DFT results

1. Hf4 Mn1 N5 (space group I4/m): DFT (r2SCAN) DOS at EF 0.19 per eV per atom
2. Cu1 Ni2 Ru1 (space group P4/mmm): DFT (r2SCAN) DOS at EF 0.80 per eV per atom
3. Ca3IrAl3Si2 (space group P-62m): DFT (r2SCAN) DOS at EF 0.70 per eV per atom
4. TbNi9In2 (space group P4/mbm): DFT (r2SCAN) DOS at EF 0.77 per eV per atom
5. Al8 Mn4 Pr1 (space group I4/mmm): DFT (r2SCAN) DOS at EF 0.33 per eV per atom
6. C1 Cr1 In1 Mn1 (space group P3̄m1): DFT (r2SCAN) DOS at EF 0.29 per eV per atom
7. La12InGa5 (space group Immm): DFT (r2SCAN) DOS at EF 0.87 per eV per atom
8. Ca1 Nb1 Ru1 (space group P4/nmm): DFT (r2SCAN) DOS at EF 0.80 per eV per atom
9. As3 Ba1 Cu4 (space group P4/mmm): DFT (r2SCAN) DOS at EF 0.41 per eV per atom
10. MnCuZn2 (space group P4/mmm): DFT (r2SCAN) DOS at EF 0.33 per eV per atom
11. Ba2AuAl3 (space group Fmmm): DFT (r2SCAN) DOS at EF 0.91 per eV per atom
12. Ni2 Si3 Zr2 (space group Cmcm): DFT (r2SCAN) DOS at EF 0.36 per eV per atom
13. ZrPtAl (space group P-62m): DFT (r2SCAN) DOS at EF 0.65 per eV per atom
14. Ca3Au4Ga7 (space group C2/m): DFT (r2SCAN) DOS at EF 0.33 per eV per atom
15. Cu1 Hf1 Si1 (space group Pnma): DFT (r2SCAN) DOS at EF 0.39 per eV per atom
16. Mg1 Rh1 Sn1 (space group F4̄3m): DFT (r2SCAN) DOS at EF 0.54 per eV per atom
17. Al5 Br2 La4 (space group Cmmm): DFT (r2SCAN) DOS at EF 0.42 per eV per atom
18. Y4SnC2S (space group P-6m2): DFT (r2SCAN) DOS at EF 0.16 per eV per atom
19. BaSr3Pt (space group I4mm): r²SCAN+rVV10 DOS at EF 0.59 per eV per atom
20. Ga6 Ir5 Rh1 (space group Cmmm): DFT (r2SCAN) DOS at EF 0.32 per eV per atom
21. Ba1 La1 Mn1 Se4 (space group Cmcm): r²SCAN+rVV10 DOS at EF 0.15 per eV per atom
22. B2 ScAg (space group Pm3̄m): DFT (r2SCAN) DOS at EF 0.68 per eV per atom
23. Ca1 Pt2 Si2 (space group P4/nmm): DFT (r2SCAN) DOS at EF 0.41 per eV per atom
24. C2 Ga2 Nb3 Ti1 (space group P3m1): DFT (r2SCAN) DOS at EF 0.36 per eV per atom
25. Ge2 Ni2 Sr1 (space group I4/mmm): DFT (r2SCAN) DOS at EF 0.59 per eV per atom
26. Ba2Pd6BP (space group R-3m): DFT (r2SCAN) DOS at EF 0.40 per eV per atom
27. As1 Ba2 Pd2 Sb1 (space group P6̄m2): r²SCAN+rVV10 DOS at EF 0.68 per eV per atom
28. Lu1 O6 Po1 Ra2 (space group Fm3̄m): DFT (r2SCAN) DOS at EF 0.28 per eV per atom
29. Mn8 Mo1 Nb3 (space group P1): DFT (r2SCAN) DOS at EF 0.77 per eV per atom
30. Hf3RhPd2Al3 (space group P-62m): DFT (r2SCAN) DOS at EF 0.59 per eV per atom
31. Ca1 In9 Ni2 (space group P6/mmm): DFT (r2SCAN) DOS at EF 0.44 per eV per atom
32. Li1 O8 Os2 Tl1 (space group C2/m): DFT (r2SCAN) DOS at EF 0.051 per eV per atom